Computed values

r2SCAN+rVV10 predicts that CdHg3Ge2Te8 (space group C2) (remark: doubtful: it includes the strain energy of another functional's geometry) has an E_f of -0.14 eV atom⁻¹.

MACE-MPA-0 (machine-learned potential) gives Ti4Cu3PtAl8 (space group I4/mmm, #139) (remark: doubtful: it relaxed to a cell whose proportions differ from the given one's by over 8%) an E_f of -0.44 eV atom⁻¹.

MACE-MPA-0 (machine-learned potential) predicts that Rh4InSe8 (space group F-43m) has an E_f of -0.44 eV atom⁻¹.

GGA-PBEsol gives Fr2GeP2 (space group Ibam, #72) an E_f of -0.36 eV atom⁻¹.

r²SCAN gives Sn5Si4Ge (space group Cm, #8) an E_f of 0.14 eV atom⁻¹.

PET-OMat-S (machine-learned potential) predicts that HfSiC2 (space group Pmc2_1, #26) has an E_f of -0.18 eV atom⁻¹.

PET-OMAD-S (machine-learned potential) predicts that SnGe4SSe4 (space group R3m, #160) has an E_f of -0.29 eV atom⁻¹.

vdW-DF gives Ta4Ir5Zn (space group P4/mmm, #123) (remark: doubtful: it includes the strain energy of another functional's geometry) an E_f of -0.53 eV atom⁻¹.

r²SCAN gives Sr3PdP4 (space group Immm, #71) an E_f of -1.08 eV atom⁻¹.

PET-MAD-S 1.6 (machine-learned potential) gives Rh2CuAl8 (space group C2/m) an E_f of -0.48 eV atom⁻¹.

LDA gives KInGe2O6 (space group C2/c, #15) (remark: doubtful: it includes the strain energy of another functional's geometry) an E_f of -1.99 eV atom⁻¹.

r²SCAN predicts that Au2GeO3 (space group Cc, #9) (remark: doubtful: two programs disagree under PBEsol) has an E_f of -0.71 eV atom⁻¹.

AM05 predicts that molybdenum diselenide (space group Pa-3, #205) (remark: doubtful: it includes the strain energy of another functional's geometry) has an E_f of -0.09 eV atom⁻¹. In experiments on MoSe2 (P63/mmc), the formation enthalpy is -234.4 kJ/mol (298 K, fluorine combustion calorimetry).

MACE-MPA-0 (machine-learned potential) predicts that AlGeTe3 (space group Cmc2_1, #36) (remark: doubtful: it includes the strain energy of another functional's geometry) has an E_f of -0.22 eV atom⁻¹.

GGA-PBEsol predicts that SnCSi8 (space group Cm) has an E_f of 0.17 eV atom⁻¹.

MACE-MPA-0 (machine-learned potential) predicts that Ca2HfPbO6 (space group P2_1/c, #14) has an E_f of -2.72 eV atom⁻¹.

LDA gives Sn2SiGe3 (space group I-4m2, #119) (remark: doubtful: it includes the strain energy of another functional's geometry) an E_f of 0.06 eV atom⁻¹.

LDA predicts that LaYAu4 (space group P4/mmm, #123) (remark: doubtful: it includes the strain energy of another functional's geometry) has an E_f of -0.77 eV atom⁻¹.

PET-OMAD-S (machine-learned potential) gives RuRh4Pt7 (space group P-3m1) an E_f of 0.00 eV atom⁻¹.

r2SCAN+rVV10 predicts that Cd3SnAt8 (space group Pm, #6) has an E_f of -0.73 eV atom⁻¹.

r²SCAN gives AgAu5Cu (space group Imm2, #44) an E_f of -0.03 eV atom⁻¹.

HSE predicts that Ti3MnPd4 (space group P4/mmm, #123) (remark: doubtful: it includes the strain energy of another functional's geometry) has an E_f of -0.47 eV atom⁻¹.

MACE-MPA-0 (machine-learned potential) predicts that HfNbNiSi2 (space group C2/m, #12) has an E_f of -0.80 eV atom⁻¹.

r²SCAN gives BaTa2Se3S3 (space group Cm, #8) an E_f of -1.22 eV atom⁻¹.

GGA-PBEsol gives Ba2PbPdO4 (space group I4/mmm, #139) an E_f of -1.72 eV atom⁻¹.

r²SCAN predicts that Zr2Co2Sn (space group Cmmm, #65) has an E_f of -0.35 eV atom⁻¹.

r2SCAN+rVV10 gives Fe3Pt2Ni (space group C2/m, #12) (remark: doubtful: it includes the strain energy of another functional's geometry) an E_f of -0.19 eV atom⁻¹.

GGA-PBEsol predicts that IrAl3 (space group P6_3/mmc, #194) has an E_f of -0.65 eV atom⁻¹.

r2SCAN+D3(BJ) gives HfTaSnSe6 (space group Cm, #8) an E_f of -0.94 eV atom⁻¹.

r²SCAN gives BaCaZn (space group C2/m, #12) an E_f of -0.11 eV atom⁻¹.

GAM gives CaCu3Si2Ge2O12 (space group C2/m) an E_f of -1.38 eV atom⁻¹.

HSE predicts that NbPtSi (space group Pnma, #62) (remark: doubtful: it includes the strain energy of another functional's geometry) has an E_f of -0.96 eV atom⁻¹.